rVV10 run on C6H10O6 (C2, no. 5), P = 2 GPa (remark: doubtful) finished: hole mass (harmonic mean over directions) = 2.431 m_e
hybrid DFT (HSE06) run on Nb2Se3 (P21/m, no. 11), biaxially strained by +1.2% in the (100) plane finished: density of states within about 0.2 eV of the Fermi level = 0.284 states/eV per atom, energy relative to the unstrained cell = 3.298 meV/atom, mean in-plane stress, positive in tension = 2.077 GPa
PET-OMAD-S (machine-learned potential) run on Zn4AgSc (P63mc, no. 186) finished: volume = 15.4 Å³ per atom
hybrid DFT (HSE06) run on Ge2Sb4SeTe7 (Pm, no. 6), shear strain of +3.38% between the [010] and [001] directions finished: theoretical band gap = 0.38 eV